| crystal | symmetry | system | method | energy of Mn²⁺'s emission from r2SCAN+U [eV] |
|---|---|---|---|---|
| β-MgCl2 | No. 164 | - | r2SCAN+U, scaled to measurement | 1.91 |
| rhombohedral Ca4ZnO5 | No. 166 | - | r2SCAN+U, scaled to measurement | 1.67 |
| orthorhombic CaZn2F6 | No. 60 | ion: Mn2+ | r2SCAN+U, scaled to measurement | 2.251 |
| orthorhombic Ca2BiO2(AsO4) | No. 36 | - | r2SCAN+U, scaled to measurement | 1.93 |
| monoclinic Zn3In2F8 | No. 12 | - | r2SCAN+U, scaled to measurement | 1.98 |
| orthorhombic BaMgF4 | No. 63 | - | r2SCAN+U, scaled to measurement | 1.82 |
| colquiriite LiCaAlF6 | - | - | r2SCAN+U, scaled to measurement | 2.38 |
| rhombohedral ordered Mg0.8Zn0.2Se | No. 160 | - | r2SCAN+U, scaled to measurement | 2.32 |